{"formula": "ZrTa2B", "sg": "C2/m, no. 12", "xc": "r2SCAN", "density of states within about 0.4 eV of the Fermi level [states/eV per atom]": 0.664, "highest zone-centre vibration of the computed cell [cm⁻¹]": 709.9}